First-principles data

When substitutional Y on the Hf site adjacent to substitutional Sc on the Hf site in monoclinic HfO2 is calculated with HSE (remark: the host may rearrange around Sc_Hf–Y_Hf(+2); the host may rearrange around Sc_Hf(+1); the host may rearrange around Y_Hf(+1)), the binding energy (positive if they attract) (Fermi level at the host's own trapped hole's level) is 1.17 eV.